## monoclinic Ra2LaBiO6 [C2/m]
PET-MAD-S 1.6 (machine-learned potential) results
Voigt–Reuss–Hill shear modulus: 51.87 GPa
E_VRH: 134.7 GPa
Poisson's ratio from the Hill-averaged bulk and shear moduli: 0.299
vL (polycrystal): 4.631 km s⁻¹
aggregate shear-wave velocity VS: 2.481 km s⁻¹
θD from elastic constants: 316.8 K

## orthorhombic boron nitride [Fmm2], strained +6.75% in shear between [001] and [100]
LDA results
lowest q = 0 optical phonon frequency ν_opt (minus sign if imaginary): 759.5 cm-1

## rhombohedral InAl5N6 [R3]
PBEsol results
θD from elastic constants: 746.0 K

## hexagonal lanthanum indate [P63/mmc], 4 GPa
PBEsol results
remark: without LO-TO splitting
maximum zone-center phonon frequency (no LO-TO splitting): 642 cm-1

## 15R-silicon carbide, 15 GPa
PBEsol results
calculated band gap Eg: 1.8 eV
experiment: SiC (15R, R3m) at ambient pressure: band gap 3.0 eV (indirect)

## AgHg2InSe3S [Cm]
HSE06 results
calculated direct band gap: 0.512 eV
mh* (harmonic average over directions): 0.160 mₑ

## tetragonal KBe4Sb3 [P4/mmm]
HSE06 results
incompressibility: 36 GPa

## rhombohedral Au2PdSn [R3m]
TM results
heat of formation: -0.1 eV per atom